{"formula": "IrCo7Ni2", "sg": "C2/m, #12", "case": "(100) surface, 12.5 Å thick film", "xc": "DFT-HSE06", "workfunction [eV]": 4.44}
{"formula": "Nb6Mo5Ge", "sg": "Immm", "case": "(001) surface, 13.5 Å film", "xc": "r²SCAN+SOC", "workfunction [eV]": 4.73}
{"formula": "Sc5Ru4In", "sg": "P4/mmm, #123", "case": "(110) surface, 4.5 Å thick film", "xc": "DFT (LDA)", "workfunction [eV]": 3.24}
{"formula": "MgYNi2Ga2", "sg": "P-3m1, #164", "case": "(10-10) surface, 7.2 Å thick film", "xc": "DFT-r2SCAN", "workfunction [eV]": 3.96}
{"formula": "Sc2Ni2Zn", "sg": "Immm, #71", "case": "(010) surface, 7.7 Å thick film", "xc": "DFT-PBEsol", "workfunction [eV]": 4.01}
{"formula": "MoRh5Ga4", "sg": "P4/mmm, #123", "case": "(110) surface, 8.1 Å thick film", "xc": "DFT-r2SCAN", "workfunction [eV]": 4.69}
{"formula": "NbMo2Se6", "case": "neutral missing Se atom (next to 3 Mo) in a sheet, 27-atom supercell", "xc": "DFT-PBEsol", "remark": "doubtful", "workfunction [eV]": 5.37}
{"formula": "SrRhBi", "sg": "P2_1/m, #11", "case": "(010) surface, 9.0 Å thick film", "xc": "DFT-r2SCAN", "workfunction [eV]": 3.91}
{"formula": "In3AlSb4", "sg": "C2/m", "case": "(100) surface, 14.0 Å film", "xc": "DFT-PBEsol", "remark": "doubtful: the cells may differ in a second way, such as a distortion that only some of them made, so their differences needn't come from the stated change", "workfunction [eV]": 4.03}
{"formula": "HfZr2TiS8", "case": "neutral S vacancy (site 1 of 8) in a sheet, 36-atom cell", "xc": "DFT-r2SCAN", "workfunction [eV]": 5.19}
{"formula": "TiNbC", "sg": "R3m, #160", "case": "(11-20) surface, 4.6 Å thick film", "xc": "DFT-r2SCAN", "workfunction [eV]": 3.25}
{"formula": "Rh3Sn4", "case": "film, in (100) orientation,, approximately 12 Å thick, with Co on the outermost Rh sites", "xc": "DFT-HSE06", "remark": "doubtful", "workfunction [eV]": 3.98}
{"formula": "BaAuGa2", "case": "film, in (11-20) orientation,, about 9 Å thick, orientation given in the ordered crystal's axes, with cadmium in place of the outermost gallium", "xc": "DFT-PBEsol", "workfunction [eV]": 3.46}
{"formula": "Ca3Ag2", "sg": "P4/mbm, #127", "case": "(100) surface, 8.0 Å thick film", "xc": "DFT-r2SCAN", "workfunction [eV]": 2.87}
{"formula": "Mn5Ni", "sg": "P-62m", "case": "(10-10) surface, 3.7 Å film", "xc": "DFT-PBEsol", "workfunction [eV]": 4.44}
{"formula": "K2AgVCl6", "sg": "P-3m1, #164", "case": "(10-10) surface, 17.8 Å thick film", "xc": "DFT-PBEsol", "workfunction [eV]": 4.47}